First-principles data

With hybrid DFT (HSE06), we obtain for the Y<sub>Al</sub>–Ge<sub>Al</sub> pair in corundum (Al<sub>2</sub>O<sub>3</sub>) (charge 0, spin 1/2, about C3 symmetry, nucleus: Al with 6 O at 1.83 to 2.00 Å, 3.6 Å from the atom with the most spin, mean of 3 alike) (remark: this charge is never the stable one) a quadrupole coupling eQVzz/h of ²⁷Al of 3.15 MHz, a field-gradient asymmetry η of 0.48, a net spin on the atom (in its Voronoi cell) of 0.003 electrons, a net s spin on the atom (in its PAW sphere) of 0.001 electrons, a net p spin on the atom (in its PAW sphere) of 0.001 electrons and a net d spin on the atom (in its PAW sphere) of 0.001 electrons.
Calculations on the Sc<sub>Al</sub>–Ca<sub>Al</sub> pair in 2H-AlN (charge +1, spin 1, about Cs symmetry, nucleus: Al with 4 N at 1.85 to 1.91 Å, 1.91 Å from the atom with the most spin, mean of 2 alike) with DD-PBE0 on HSE06 geometries yield a quadrupole coupling eQVzz/h of ²⁷Al of 6.51 MHz and a net spin on the atom (in its Voronoi cell) of -0.005 electrons.
With r²SCAN on HSE06 geometries, we obtain for the Y<sub>La</sub>–Al<sub>La</sub> pair in hexagonal La<sub>2</sub>O<sub>3</sub> (charge -1, spin 1/2, about Cs symmetry, nucleus: Al with 4 O at 1.78 to 1.82 Å, 1 Y at 3.19 Å and 2 La at 3.24 Å, part of the defect, 3.19 Å from the atom with the most spin) a quadrupole coupling eQVzz/h of ²⁷Al of 8.47 MHz and a net spin on the atom (in its Voronoi cell) of 0.004 electrons.
With PBEsol on HSE06 geometries, we obtain for Al on Zn's site next to Li on Zn's site in InGaZnO4 (space group P2/m) (Ga and Zn ordered in rows, charge +1, spin 1/2, about C1 symmetry, nucleus: Al with 5 O at 1.80 to 2.09 Å, part of the defect, 4.14 Å from the atom with the most spin) a quadrupole coupling eQVzz/h of ²⁷Al of 3.97 MHz and a net spin on the atom (in its Voronoi cell) of 0.000 electrons.
Calculations on the C<sub>O</sub>–Al<sub>Zr</sub> pair in m-ZrO<sub>2</sub> (charge 0, spin 1/2, on the O site with 3 Zr at a mean 2.09 Å, about C1 symmetry, nucleus: Al with 3 O at 1.78 to 1.89 Å and 1 C at 1.95 Å, part of the defect, 1.95 Å from the atom with the most spin) with PBEsol on HSE06 geometries (remark: this charge is never the stable one) yield a quadrupole coupling eQVzz/h of ²⁷Al of -13.8 MHz and a net spin on the atom (in its Voronoi cell) of 0.007 electrons.
With hybrid DFT (HSE06), we obtain for the Cu<sub>i</sub>–Al<sub>Hf</sub> pair in m-HfO<sub>2</sub> (charge +3, spin 1/2, about C1 symmetry, nucleus: Al with 6 O at 1.85 to 2.18 Å and 1 Cu at 2.53 Å, part of the defect, 2.96 Å from the atom with the most spin) a quadrupole coupling eQVzz/h of ²⁷Al of 5.39 MHz, a field-gradient asymmetry η of 0.32, a net spin on the atom (in its Voronoi cell) of -0.003 electrons, a net p spin on the atom (in its PAW sphere) of -0.001 electrons and a net d spin on the atom (in its PAW sphere) of -0.001 electrons.
Calculations on the Ti<sub>Mg</sub>–Al<sub>Mg</sub> pair in periclase (MgO) (charge +1, spin 1, about C2v symmetry, nucleus: Al with 6 O at 1.95 to 1.97 Å, part of the defect, 3.0 Å from the atom with the most spin) with r²SCAN on HSE06 geometries yield a quadrupole coupling eQVzz/h of ²⁷Al of 0.86 MHz and a net spin on the atom (in its Voronoi cell) of 0.005 electrons.
With PBEsol on HSE06 geometries, we obtain for Al on Hf's site next to Y on Zr's site in HfZrO4 (space group Pc) (polar orthorhombic phase, Hf and Zr in alternate (001) planes, charge -1, spin 1/2, about C1 symmetry, nucleus: Al with 6 O at 1.91 to 2.02 Å, part of the defect, 1.93 Å from the atom with the most spin) (remark: this charge is never the stable one) a quadrupole coupling eQVzz/h of ²⁷Al of 3.34 MHz and a net spin on the atom (in its Voronoi cell) of -0.007 electrons.
Calculations on the Se<sub>Si</sub>–Al<sub>Si</sub> pair in Si-I (charge 0, spin 1/2, about C3v symmetry, nucleus: Al with 3 Si at 2.41 Å and 1 Se at 2.55 Å, part of the defect, 4.04 Å from the atom with the most spin) with PBEsol on HSE06 geometries (remark: probably depends on the cell's size) yield a quadrupole coupling eQVzz/h of ²⁷Al of 18.1 MHz and a net spin on the atom (in its Voronoi cell) of 0.024 electrons.